| crystal | space group | case | method | result |
|---|---|---|---|---|
| SrAg2S2 (0001) surface | P-3m1 | 20.7 Å slab | HISS+SOC | electron affinity 3.1 eV |
| Sc4Ru3Ga (10-10) surface | R-3m | 3.9 Å slab | HSEsol | work function 3.1 eV |
| Cd5SSeTe3 (010) surface | Cm | 4.4 Å slab | DFT (r2SCAN) | ionization potential 5.8 eV |
| RbCrC2O6 | R-3 | neutral Cr vacancy, 40-atom cell | PBEsol+SOC | net spin moment of the cell 5.998 μB; largest spin moment on one atom 2.184 μB; largest orbital moment on one atom, in size 0.047 μB |